Simulation summary

With CHGNet 0.3.0 (machine-learned potential), we obtain for the (101) face of tetragonal CsCuF₃ (P4/mbm) (10.0 Å film) a surface energy γ of 0.21 J m⁻².

Calculations on the (100) face of monoclinic PtSn₂ (P2₁/c) (12.1 Å film) with r2SCAN+SOC (remark: doubtful: it includes the strain energy of another functional's geometry) yield a surface energy γ of 0.86 J m⁻².

With HSE, we obtain for the (100) face of orthorhombic MgPb₄S₄Se (Imm2) (4.1 Å film) (remark: doubtful: it includes the strain energy of another functional's geometry) a surface energy γ of 0.21 J m⁻².

Calculations on the (111) face of cubic IrRh₃ (Pm-3m) (4.4 Å film) with PET-MAD-S 1.6 (machine-learned potential) yield a surface energy γ of 2.47 J m⁻².

With SOGGA, we obtain for the (11-20) face of trigonal Hf₂ZrTiN₄ (P3m1) (6.2 Å film) (remark: doubtful: it includes the strain energy of another functional's geometry) a surface energy γ of 2.82 J m⁻².

With HSE, we obtain for the (110) face of cubic K₂NaIrH₆ (Fm-3m) (5.7 Å film) a surface energy γ of 0.42 J m⁻².

Calculations on the (110) face of tetragonal Pt₅Zn (P4/mmm) (9.7 Å film) with PET-OMat-S (machine-learned potential) yield a surface energy γ of 1.75 J m⁻².

With HSE, we obtain for the (010) surface of Sc2AgGa2 (C2/m) (8.5 Å film) (remark: doubtful: it includes the strain energy of another functional's geometry) a surface energy γ of 1.48 J m⁻².

Calculations on the (010) face of monoclinic Au₇Ag₅ (C2/m) (13.0 Å film) with LDA (remark: doubtful: it includes the strain energy of another functional's geometry) yield a surface energy γ of 1.71 J m⁻².

Calculations on the (110) face of tetragonal Ta₅Fe (P4/mmm) (6.7 Å film) with HSE (remark: doubtful: it includes the strain energy of another functional's geometry) yield a surface energy γ of 2.68 J m⁻².

With GGA-PBEsol, we obtain for the (001) surface of scheelite-type ScVO4 (I41/a) (7.9 Å film) a surface energy γ of 0.63 J m⁻².

With r²SCAN, we obtain for the (100) face of tetragonal Hf₄Fe (I4/m) (7.7 Å film) a surface energy γ of 2.10 J m⁻².

With HSE, we obtain for the (010) face of triclinic Pt₂Cu₁₃ (P-1) (10.7 Å film) (remark: doubtful: it includes the strain energy of another functional's geometry) a surface energy γ of 1.73 J m⁻².

With HSEsol+SOC, we obtain for the (100) face of orthorhombic RuN₂ (ruthenium dinitride) (Pnnm) (6.1 Å film) (remark: doubtful: it includes the strain energy of another functional's geometry) a surface energy γ of 3.15 J m⁻².

Calculations on the (110) surface of YTi2Rh3 (P4/mmm) (8.7 Å film) with r²SCAN yield a surface energy γ of 1.61 J m⁻².

With SCAN+rVV10, we obtain for the (010) face of orthorhombic ZnSe (zinc(II) selenide) (Pmmn) (12.3 Å film) (remark: doubtful: it includes the strain energy of another functional's geometry) a surface energy γ of 0.31 J m⁻². In experiments on ZnSe (F-43m), the surface energy is 0.6 J/m² ((110) face, fracture energy, fracture experiments).

Calculations on the (311) face of L12 Ni₃Ge (5.3 Å film) with BEEF-vdW (remark: doubtful: it includes the strain energy of another functional's geometry) yield a surface energy γ of 1.95 J m⁻².

Calculations on the (100) surface of Pb3Sn2SSe4 (I4/mmm) (4.2 Å film) with GGA-PBEsol yield a surface energy γ of 0.25 J m⁻².

Calculations on the (101) surface of TiNb4Ge3 (I4/mcm) (9.0 Å film) with HSE (remark: doubtful: it includes the strain energy of another functional's geometry) yield a surface energy γ of 1.99 J m⁻².

Calculations on the (001) face of cubic Mo₃Zn₂N (P4₁32) (10.1 Å film) with LDA (remark: doubtful: it includes the strain energy of another functional's geometry) yield a surface energy γ of 2.84 J m⁻².

Calculations on the (10-10) surface of Sc2Hf3N4 (P-3m1) (8.3 Å film) with GGA-PBEsol yield a surface energy γ of 2.90 J m⁻².

With r2SCAN+SOC, we obtain for the (110) face of tetragonal V₈Ru (I4/mmm) (18.8 Å film) a surface energy γ of 2.94 J m⁻².

With r²SCAN, we obtain for the (101) face of tetragonal Au₂In (I4/mcm) (13.6 Å film) a surface energy γ of 0.77 J m⁻².

With r2SCAN+D3(BJ)-ATM, we obtain for the (010) face of orthorhombic In₂Al₃P₃As₂ (Imm2) (8.1 Å film) a surface energy γ of 0.93 J m⁻².

With optB86b-vdW+SOC, we obtain for the (100) face of tetragonal Pu₂Rh₂In (P4/mbm) (3.7 Å film) (remark: doubtful: it includes the strain energy of another functional's geometry) a surface energy γ of 1.57 J m⁻².

Calculations on the (001) face of monoclinic LaRuSn (C2/m) (9.9 Å film) with BLYP (remark: doubtful: it includes the strain energy of another functional's geometry) yield a surface energy γ of 0.57 J m⁻².

With MACE-MPA-0 (machine-learned potential), we obtain for the (001) face of monoclinic Ti₂NiP (P2₁/m) (12.9 Å film) a surface energy γ of 2.17 J m⁻².

With HSE, we obtain for the (100) face of tetragonal Pd₄Si (P4/nbm) (11.0 Å film) (remark: doubtful: it includes the strain energy of another functional's geometry) a surface energy γ of 1.62 J m⁻².

Calculations on the (100) face of orthorhombic MoNi₅ (Cmmm) (5.3 Å film) with PET-OMat-S (machine-learned potential) yield a surface energy γ of 2.55 J m⁻².

With LDA, we obtain for the (10-10) surface of BaPt3 (R-3m) (7.9 Å film) (remark: doubtful: it includes the strain energy of another functional's geometry) a surface energy γ of 1.90 J m⁻².

Calculations on the (010) face of monoclinic Cu₂SbTe₃ (Cc) (14.7 Å film) with GGA-PBEsol yield a surface energy γ of 0.18 J m⁻².

With r²SCAN, we obtain for the (100) face of tetragonal Ba₂Ag (I4/mmm) (12.2 Å film) a surface energy γ of 0.53 J m⁻².